Calculated properties

formula, symmetry, method, result
Ca2Pt2GaSn3, No. 8, PET-MAD-S 1.6 (machine-learned potential), G_VRH 30.26 GPa; Young's modulus E in the Hill approximation 78.22 GPa; isotropic Poisson ratio (VRH) 0.293; longitudinal acoustic velocity (polycrystalline average) 3.501 km s⁻¹; polycrystalline transverse sound velocity 1.895 km s⁻¹; Debye temperature from elastic constants 224.4 K
Ca2Cu3Zn, P63/mmc, MACE-MPA-0 (machine-learned potential), G_VRH 25.39 GPa; Young's modulus E in the Hill approximation 66.02 GPa; elastic constant C11 89.52 GPa; elastic constant C12 38.08 GPa; elastic constant C13 35.26 GPa; elastic constant C33 99.47 GPa
VWCo2Ge2, Pmn21, MACE-MPA-0 (machine-learned potential), G_VRH 60.66 GPa; Young's modulus E in the Hill approximation 166.7 GPa; highest zone-center phonon frequency of the computed cell 291.9 cm^-1; energy relative to the composition-weighted average of VCoGe and WCoGe in their Pnma forms 3.878 meV/atom; isotropic Poisson ratio (VRH) 0.374; longitudinal acoustic velocity (polycrystalline average) 5.339 km s⁻¹
Cr4Fe5, No. 139, PET-OMat-S (machine-learned potential), G_VRH 89.52 GPa; Young's modulus E in the Hill approximation 225.9 GPa; elastic constant C11 257.5 GPa; elastic constant C12 103.9 GPa; elastic constant C13 108.4 GPa; elastic constant C33 268.2 GPa
Mg2Cd3SeTe4, No. 160, MACE-MPA-0 (machine-learned potential), G_VRH 12.37 GPa; Young's modulus E in the Hill approximation 33.16 GPa; elastic constant C11 55.03 GPa; elastic constant C12 26.46 GPa; elastic constant C13 22.17 GPa; elastic constant C33 60.92 GPa
Hf2PtSi3, No. 69, PET-OMat-S (machine-learned potential), G_VRH 39.72 GPa; Young's modulus E in the Hill approximation 109.9 GPa; highest zone-center phonon frequency of the computed cell 500.9 cm^-1; isotropic Poisson ratio (VRH) 0.384; longitudinal acoustic velocity (polycrystalline average) 4.475 km s⁻¹; polycrystalline transverse sound velocity 1.945 km s⁻¹
SiBiTe3, No. 162, rev-vdW-DF2, G_VRH 11.89 GPa; Young's modulus E in the Hill approximation 30.31 GPa; elastic constant C11 56.38 GPa; elastic constant C12 20.67 GPa; elastic constant C13 11.38 GPa; elastic constant C33 23.84 GPa
HgB2C8N8, No. 164, rVV10, G_VRH 5.61 GPa; Young's modulus E in the Hill approximation 15.22 GPa; elastic constant C11 28.34 GPa; elastic constant C12 16.49 GPa; elastic constant C13 9.34 GPa